Calculations on Sn migration by the interstitial mechanism in Ta2AlC (P63/mmc) with r²SCAN yield a Sn magnetic moment at the saddle point of 0 Bohr magnetons, a defect relaxation volume in the saddle-point configuration of 19.3 Å3, a closest Sn-Al contact in the saddle-point configuration of 2.61 angstrom and a closest Sn-Ta contact in the saddle-point configuration of 2.70 angstrom.